Simulation summary

Formula, Symmetry, Case, Theory, Remark, Si donor ionization energy [eV], Depth of the defect's deepest level from the nearer band edge [eV]
Ga2Te3, I-4, Si on Ga's site, a hydrogen-like model (on r2SCAN+rVV10's band mass), a hydrogen-like estimate, 0.01, 0.01